Computed values

Co3Ge2Sr (P6/mmm), substitutional Ir on the Co site, 1/18 substitution / r2SCAN meta-GGA / electronic density of states near the Fermi level (within about 0.4 eV): 0.725 states/eV per atom
Be3Zn4Te7 (R3m) / HSE06 hybrid DFT / computed largest energy gap near the Fermi level: 2.595 eV / computed occupied-unoccupied gap: 2.595 eV
Ta7V6 (10-11) (R-3m), 8.6 Å thick film / r2SCAN meta-GGA / mean nearest-neighbour distance: 2.583 Å / film thickness measured between the outermost atomic centers: 7.808 Å / shortest nearest-neighbor distance: 2.150 Å
Cr3V (001) (Cmcm), 8.1 Å thick film / DFT-LDA / WF: 4.79 eV
S3Zr (P21/m) / rev-vdW-DF2 / computed largest energy gap near the Fermi level: 1.041 eV / computed occupied-unoccupied gap: 1.041 eV; vs expt.: optical gap = 2.17 eV (monoclinic, single crystal, optical transmission)
Ag3CaGa3 (010) (P21/m), 6.5 Å thick film / HSE06 hybrid DFT / electronic density of states near the Fermi level (within about 0.2 eV): 0.302 states/eV per atom
Cu2ZnSiSe2Te2 (C2) / r2SCAN+rVV10 (remark: doubtful: it includes the strain energy of another functional's geometry) / formation energy per atom: -0.32 eV per atom
SbScSe (110) (P4/nmm), 8.0 Å thick film / DFT (PBEsol) / electronic density of states near the Fermi level (within about 0.2 eV): 0.633 states/eV per atom
Ag5Cu (P4/mmm), neutral Ag interstitial, 24-atom cell / HSEsol / electronic density of states near the Fermi level (within about 0.4 eV): 0.219 states/eV per atom
Mo2CrIr5 (Amm2), neutral Cr vacancy, 32-atom cell, from the pure elements / MACE-MPA-0 (machine-learned potential) / defect formation enthalpy ΔHf: 2.38 eV
cotunnite PbCl2 (Pnma), (001) surface, 10.0 Å film / PET-OMAD-S (machine-learned potential) / surface formation energy: 0.29 J m⁻²
Cd2SSe2TeZn2 (Amm2) / PET-OMAD-S (machine-learned potential) / polycrystalline transverse sound velocity: 1.906 km s⁻¹ / θD from elastic constants: 215.9 K